Y4TiSb5 (I4/m) by MACE-MPA-0 (machine-learned potential) -> lowest ω_opt(Γ) (< 0 if imaginary) 44.65 cm^-1